Formula & Case & Theory & Remark & E$_{seg}$(La) relative to mid-slab sites (negative if the segregated site is preferred) [eV per La] \\
\hline
a free-standing (111) film of 6 cation layers cut from polar orthorhombic (Pca21) HfO2 & polar axis c, with 1 × (OH⁻ added on the positive face and H⁺ added on the negative face), doped with 1 La for Hf and 1 interstitial H per 45 Å² cell, dopants in the outermost cation layer at the polarization's negative face & LDA on r2SCAN+rVV10 geometries & the same calculation in r2SCAN+rVV10 missed its lab check & -2.211 \\
a free-standing (101) film of 6 cation layers cut from anatase (I41/amd) TiO2 & 2×1 cell, bare, doped with 1 La for Ti and 1 interstitial H per 39 Å² cell, dopants in the outermost cation layer & r2SCAN on r2SCAN+rVV10 geometries & the same calculation in r2SCAN+rVV10 missed its lab check & -1.426 \\
isolated slab with 6 metal-atom layers built from bulk ferroelectric Pca21 ZrO$_{2}$ in the (001) orientation & c-axis polarization, (1×2) surface cell, passivated with 2 OH⁻ at the positive polar face and 2 H⁺ at the negative polar face, 1 La on Zr sites plus 1 F on O sites in a 53 Å² cell, dopants in the top cation layer at the positive polar face & one-shot HSE06 on r2SCAN+rVV10 orbitals and geometries & the same calculation in r2SCAN+rVV10 missed its lab check; includes a rearrangement of a face with the dopants in the middle & -1.225 \\